Calculated properties

4H-SiC (P63mc), Be on C's site, 4H polytype, charge -1, spin 1/2, on the quasi-cubic site of C, about Cs symmetry, nucleus: C with 4 Si at 1.86 to 1.90 Å, 3.19 Å from the atom with the most spin, mean of 2 alike
functional: r²SCAN on HSE06 geometries
Voronoi atomic spin population ρ: 0.014 electrons

amorphous InGaZnO4 with 6.9 OH per nm², surface Ga atom (bonded to 3 O, and to N of the adsorbate; 1.1 Å below the adsorbate-free surface's top heavy atom) beside the adsorbed product of the step O-Zr(C5H5)(NMe2)2* + H2O → O-Zr(C5H5)(NMe2)(OH)* + HNMe2 (earlier: ZrCp(NMe2)3 binds at O-H and loses NMe2 as HNMe2), coverage 0.86 per nm²
functional: PBEsol ΔSCF on r²SCAN+rVV10 geometries
remark: its lab check passed, but had no case like this; one small patch, and a learned potential made the glass; the surface is metastable, as it has a lower form; its calibration, in a metal, may not carry over; the product may have lower forms
Ga 2p3/2 binding energy (referenced to the vacuum level of the adsorbate-free surface, calibrated to one measured line): 1121.70 eV

(101) surface of α-cristobalite SiO2 with 4.9 Q³ silanols per nm², reaction O-H* + LaCp3 → O-La(C5H5)2* + CpH (first ligand exchange), lateral cell size 1.63 nm²
functional: r²SCAN+rVV10
slab HOMO energy vs. vacuum before reaction: -8.31 eV
position of the initial slab's lowest empty electronic state relative to E_vac: -1.60 eV
change in the supercell dipole moment along the outward surface normal from the pre-reaction surface to the TS: 0.57 e Å

TiN(001)/amorphous Ta2O5/TiN(001) with an excess of 5.2 O atoms nm⁻², N atom (bonded to 4 Ti at 1.95 to 2.04 Å; 2.8 Å from the defect's centre; in the electrode's outer plane) at interstitial O (1.8 Å into the amorphous Ta2O5 from the electrode's outer plane) in a stack
functional: PBEsol ΔSCF on r²SCAN geometries
remark: atoms' shifts narrowly missed their lab check; one small model of the interface; includes a wider rearrangement of the stack; atoms move off their sites
N 1s chemical shift relative to the same atom in the absence of the defect: -0.62 eV
N 1s binding-energy shift excluding final-state screening, vs. the same atom with no defect: -0.60 eV
final-state relaxation contribution to the N 1s BE shift vs. the same atom with no defect: -0.02 eV

reaction Ir(MeCp)(cod)* → Ir(MeCp)* + cod* on Ir(100), cod: 1,5-cyclooctadiene
functional: rev-vdW-DF2
remark: this method puts whole depositions too far uphill
energy of reaction with all species adsorbed separately: -3.52 eV

clean Mo(110), loss peak (mostly the C-H stretch of CH3 bonded to N; the higher in wavenumber of 2 such) in the infrared difference spectrum (after less before, reacting groups only, field normal to the surface, 20 cm-1 line width) of the step NMe2* → MeN=CH2* + H* (earlier: NMe2 is adsorbed alone), A_cell = 1.1 nm²
functional: r²SCAN+rVV10
remark: not checked against measurements; the product may have lower forms
IIR lost per cell (one line of equal height): 50 km/mol

Mg at the (11-21)[1-100] symmetric tilt boundary in hexagonal close-packed Ru, Ru-site substitution, solute areal density 4.77 nm⁻²
functional: r2SCAN
remark: the solute changed the boundary's structure
minimum Mg–Ru separation: 2.50 Å
Bader charge of the Mg solute: 1.59 e
grain boundary expansion relative to the clean boundary, measured along the boundary normal: 0.01 Å

host O atom near the a-Al2O3/SnO(001) interface, 3.8 Å into the amorphous Al2O3 from interface 2, total charge +1, reaction: O-H → H on another O, sought towards the channel's middle
functional: HSE06+D3(BJ) + transition-state theory with a kT/h prefactor
remark: one path at one site in one model; an end point may not be fully relaxed; the path dips below its end; not checked against measurements
log10 of the reverse-reaction rate per second with zero-point vibrational energy correction, 125 °C: 0.1
log10 of the reverse-reaction rate per second with zero-point vibrational energy correction, 400 °C: 5.6

monoclinic HfO2, Si_Hf-Ti_Hf associate, charge -1, spin 1/2, about C1 symmetry, nucleus: Si with 4 O at 1.65 to 1.73 Å and 1 Ti at 2.83 Å, part of the defect, 2.83 Å from the atom with the most spin
functional: r²SCAN on HSE06 geometries
remark: the isotropic part lacks core polarization
isotropic part of the ²⁹Si hyperfine tensor: -9.82 MHz
²⁹Si anisotropic HFCC A_aniso (A∥ = A_iso + 2A_aniso): -0.57 MHz

gas-phase dissociative ionization e⁻ + W(CO)4(NMe3) → W(CO)4 + NMe3⁺ + 2 e⁻
functional: ωB97M-V//ωB97X-D3(BJ)
remark: not checked against measurements
thermodynamic energy threshold E_thr at 0 K: 9.45 eV

clean W(110) + 7.1 H/nm², recoil ejection of W from the surface, W kicked along the outward surface normal, bonded to the surface by 10 W-W and 3 W-H bonds, 1.07 Å beneath the topmost atom, 0.85 nm² supercell, T = 0 K
functional: r²SCAN molecular dynamics
remark: not checked against measurements; the free atom's calculated spin isn't the real one's
estimated outward kinetic energy of the ejected W atom after a recoil of 11.34 eV: 0.46 eV
estimated outward kinetic energy of the ejected W atom after a recoil of 14.57 eV: 3.84 eV

the gas-phase dissociative ionization e⁻ + GeCl2(NMe3) → GeCl2 + NMe3⁺ + 2 e⁻
functional: CCSD(T)//ωB97X-D3(BJ)
remark: not checked against measurements
thermodynamic energy threshold E_thr at 0 K: 9.04 eV